Mo3SiC4 (P-43m) / PET-OMat-S (machine-learned potential) / bulk modulus 217 GPa